Fm-3m NaI(100) on Fm-3m BaSe(100), fit 2 by r2SCAN+rVV10 → work of separation 0.333 J/m², shortest distance across 2.93 Å, interface dipole 1.16 eV
MgBr2(0001) (P-3m1)/MgH2(110) (P4_2/mnm) interface by r2SCAN+rVV10 → work of separation 0.175 J/m², shortest distance across 2.99 Å, interface dipole -0.116 eV